First-principles data

* Cu2Ti5O12 in P21/c, no. 14: r2SCAN+U+rVV10 maximum on-site magnetic moment 0.66 Bohr magnetons, energy gain of the FM state over the most stable alternative spin configuration -27 meV per magnetic atom
* NiIrGa3 in P3m1, no. 156: r²SCAN E_form -0.43 eV per atom